First-principles data

compound, symmetry, functional, result
Zr2AuAl, No. 47, r2SCAN, E_f -0.5 eV/atom
C16H16N4O4, No. 2, r2SCAN+rVV10, E_hull 134 meV per atom; atomization energy per atom 5.09 eV/atom; calculated density 1.62 g/cc